Within HSEsol, H2Pb2Se2BrCl in Cm (remark: doubtful: it includes the strain energy of another functional's geometry) is found to have an energy of mixing from HPbSeBr and HPbSeCl in the C2/m structure of -0.735 meV/atom.